First-principles data

Compound	Space group	System	Functional	Remark	Total EPC strength λ	Mean free path of electrons at 300 K [nm]	experimental value
TaMoSi	Ima2	-	r2SCAN meta-GGA	-	0.738	2.504	-
V$_{2}$H (divanadium hydride)	C222	on the lattice of Ta2H	DFT (PBEsol)	-	0.745	2.081	-
Au (gold)	Fm-3m	-	r2SCAN meta-GGA	-	0.210	30.72	electron–phonon coupling constant 0.13 (femtosecond pump-probe reflectivity)
MgScAuCu	F-43m	on the lattice of MgScIrCu	DFT (PBEsol)	-	0.363	7.460	-
HfTi$_{2}$PtAu$_{2}$Al$_{3}$	Amm2	-	DFT (PBEsol)	doubtful	0.276	4.133	-
VHf$_{2}$NbC$_{4}$	Cmmm	on the lattice of VTa2NbC4	DFT (PBEsol)	-	0.738	4.098	-
Sc$_{2}$ZrZnCu$_{2}$Al$_{3}$	Amm2	-	r2SCAN meta-GGA	-	0.668	3.336	-
RhZnCu$_{4}$	F-43m	on the lattice of RhAuCu4	r2SCAN meta-GGA	-	0.465	5.862	-
Cu2Au	Cmcm	-	DFT (PBEsol)	-	0.181	26.56	-
TiWCu	P4/nmm	+3.6% biaxial strain in the (110) plane, other dimensions held	r2SCAN meta-GGA	-	0.298	7.831	-
CaAuAg	Imma	on the lattice of CaRhAg	DFT (PBEsol)	-	0.312	9.449	-
Ta$_{3}$W$_{4}$Nb	Pmm2	-	r2SCAN meta-GGA	-	0.951	2.022	-
Mo$_{2}$RuNi	Pmm2	-	r2SCAN meta-GGA	-	1.206	2.245	-
LaZnInGa$_{2}$	Imm2	on the lattice of LaAuInGa2	r2SCAN meta-GGA	-	0.293	10.29	-
Hf$_{2}$TaSi$_{6}$	C222	-	r2SCAN meta-GGA	-	0.290	14.21	-
WMoRu$_{4}$Ag$_{2}$	Amm2	-	r2SCAN meta-GGA	-	0.752	2.239	-